compound & symmetry & theory & volume per atom [Å³ per atom] \\
\hline
calcium aluminum rhodium oxide (Ca2AlRhO6) & No. 12 & r2SCAN & 11 \\
Zr-Fe-Al compound Zr2Fe2Al & No. 65 & r2SCAN & 17 \\
radium indium molybdenum oxide (Ra3In2MoO9) & No. 164 & r2SCAN & 15 \\
barium ytterbium plutonium oxide (Ba2YbPuO6) & No. 12 & r2SCAN & 16 \\
francium potassium sulfide (FrKS) & No. 129 & r²SCAN+rVV10 & 36 \\
CsAgIn2I8 & P-3 & r²SCAN+rVV10 & 42 \\
Mo2TlO2Cl7 & No. 2 & r²SCAN+U+rVV10 & 24 \\
francium potassium indium chloride (Fr2KInCl6) & No. 225 & r²SCAN+rVV10 & 32 \\
Rh-In-Bi compound RhIn8Bi2 & No. 8 & r2SCAN & 26 \\
strontium protactinium oxide (SrPa9O20) & No. 2 & r2SCAN & 14 \\
Sc-Co-Ni compound Sc5Co4Ni & No. 123 & r2SCAN & 16 \\
terbium manganese indium bromide (TbMnInBr6) & No. 163 & r²SCAN+U+rVV10 & 34 \\
Nb-Co-Pt compound NbCoPt2 & No. 59 & r2SCAN & 15 \\
aluminum plutonium sulfide (AlPu3S6) & No. 36 & r2SCAN & 24 \\
lanthanum nickel ruthenium boride (LaNi2RuB) & No. 123 & r2SCAN & 14 \\
bismuth sulfide (Bi5S8) & No. 216 & r²SCAN+rVV10 & 30 \\